Calculated properties

Task: estimate the r²SCAN+SOC result for valence-band holes in BaB₂O₄ (R3̄c).
Answer: absolute Seebeck coefficient S(T = 300 K) at doping level N = 1e+18 cm⁻³ 716 μV/K, absolute Seebeck coefficient S(T = 300 K) at doping level N = 1e+19 cm⁻³ 518 μV/K, absolute Seebeck coefficient S(T = 300 K) at doping level N = 1e+20 cm⁻³ 318 μV/K and absolute Seebeck coefficient S(T = 300 K) at doping level N = 1e+21 cm⁻³ 113 μV/K

Q: What does r²SCAN+U give for KNiAl₂(PO₄)₃·2H₂O (C2/c)?
A: The average second-order on-site IFC of K atoms is 21 N/m, the average second-order on-site IFC of Ni atoms is 201 N/m, the average second-order on-site IFC of Al atoms is 385 N/m, the average second-order on-site IFC of H atoms is 269 N/m, the average second-order on-site IFC of P atoms is 1055 N/m and the average second-order on-site IFC of O atoms is 409 N/m.

Q: What does r²SCAN+rVV10 give for Pt₂GeO₆ (C2/m) (at a temperature of 600 K)?
A: The median MFP of heat-carrying phonons is 48 nm, the median vg (heat carriers) is 3.8 km s⁻¹ and the median τ of heat-carrying phonons is 13 ps.

Task: estimate the PBEsol+SOC result for HfRhIrZn (F4̄3m).
Answer: plasma frequency ωp 2.6 eV, rms Fermi velocity 0.62 ×10⁶ m/s, logarithmic moment ωln of the Eliashberg function 13 meV, λ-weighted rms phonon frequency √⟨ω²⟩ 16 meV, product λ⟨ω²⟩ of electron-phonon coupling strength and mean-square phonon energy 17 meV² and phonon energy ħω where cumulative λ(ω) reaches λ/2 14 meV

Task: estimate the HSE06+SOC result for free carriers (electrons) in Lu₂Ta₂O₇ (Fd3̄m).
Answer: absolute Seebeck coefficient S(T = 600 K) at doping level N = 1e+18 cm⁻³ 26 μV/K, absolute Seebeck coefficient S(T = 600 K) at doping level N = 1e+19 cm⁻³ 22 μV/K, absolute Seebeck coefficient S(T = 600 K) at doping level N = 1e+20 cm⁻³ -14 μV/K and absolute Seebeck coefficient S(T = 600 K) at doping level N = 1e+21 cm⁻³ -102 μV/K

Q: What does r²SCAN give for luzonite Cu₃AsS₄?
A: The dω/dP of the highest-frequency phonon is 7.4 cm-1/GPa, the Grüneisen parameter γi of the highest-wavenumber mode is 1.83, the minimum phonon Gruneisen parameter with a low-frequency cutoff of 50 cm-1 is -0.7 and the B is 82 GPa.

Task: estimate the HSE06 result for pre-perovskite PbTiO3 (I4/m).
Answer: clamped-ion dielectric permittivity ε(∞) 4.92, optical refractive index 2.22, double refraction 0.005, reflectance in the transparent region below the gap 0.143 and electronic dipole polarizability 9.95 Å³ per formula unit
In the lab, PbTiO3 (P4mm) shows an electronic permittivity of 6.25 and a refractive index of 2.6977 (at 589 nm).

Q: What does r²SCAN give for SrTi₂O₅ (Cmcm)?
A: The ΔHf is -3.34 eV/atom.

Task: estimate the r²SCAN+U and HSE06 result for Mg₂FeSbO₆ (R3).
Answer: clamped-ion dielectric permittivity ε(∞) 3.97, ε0 − ε∞ 8.96, optical refractive index 1.99, double refraction 0.008, reflectance in the transparent region below the gap 0.110 and electronic dipole polarizability 12.5 Å³ per formula unit

Task: estimate the r²SCAN+SOC result for electrons in LiInS2 (Pna21).
Answer: maximum PF/τ at 300 K 2.3 ×10¹⁰ W/(m K² s), maximum PF/τ at 600 K 6.2 ×10¹⁰ W/(m K² s) and maximum PF/τ at 900 K 11 ×10¹⁰ W/(m K² s)

Q: What does HSE06+SOC give for electrons in HfPtGe (Pnma)?
A: The maximum PF/τ at 300 K is 4.6 ×10¹⁰ W/(m K² s), the maximum PF/τ at 600 K is 12 ×10¹⁰ W/(m K² s) and the maximum PF/τ at 900 K is 20 ×10¹⁰ W/(m K² s).

Q: What does r²SCAN+rVV10 give for YBiSe₃ (P2₁/m) (at a temperature of 300 K)?
A: The median velocity of phonons carrying heat along the best-conducting direction is 1.2 km s⁻¹ and the median lifetime of heat-carrying phonons along the direction of highest thermal conductivity is 12 ps.

Q: What does r²SCAN+rVV10 give for SiTe (Cmc2₁)?
A: The phonon free energy Fph(50 K) is 38 meV/atom, the phonon free energy Fph(100 K) is 32 meV/atom, the phonon free energy Fph(200 K) is 11 meV/atom, the phonon free energy Fph(298 K) is -19 meV/atom, the phonon free energy Fph(600 K) is -155 meV/atom and the phonon free energy Fph(1000 K) is -392 meV/atom.

Q: What does HSE06+SOC give for free carriers (electrons) in Sr₃Zr₂O₇ (I4/mmm)?
A: The maximum PF/τ at 300 K is 5.7 ×10¹⁰ W/(m K² s), the maximum PF/τ at 600 K is 14 ×10¹⁰ W/(m K² s) and the maximum PF/τ at 900 K is 26 ×10¹⁰ W/(m K² s).

Q: What does r²SCAN give for sulvanite-type Cu₃NbSe₄?
A: The average second-order on-site IFC of Cu atoms is 76 N/m, the average second-order on-site IFC of Nb atoms is 351 N/m and the average second-order on-site IFC of Se atoms is 146 N/m.

Task: estimate the r²SCAN result for Sr2BiMnS5 (Cmc21) (at 300 K).
Answer: κL along a in a single 100 nm grain 1.3 W m-1 K-1, lattice thermal conductivity along the b axis within a single 100 nm grain 0.45 W m-1 K-1 and grain-interior phonon thermal conductivity parallel to c at 100 nm grain size 0.53 W m-1 K-1